DFT results

* Zr2AgH2 [I4/mmm]: PBEsol with the coupling to phonons electronic heat capacity coefficient γel 12.00 mJ/(mol K²)
* fluorite-type niobium dihydride [Fm-3m]: PBEsol with the coupling to phonons electronic heat capacity coefficient γel 3.00 mJ/(mol K²)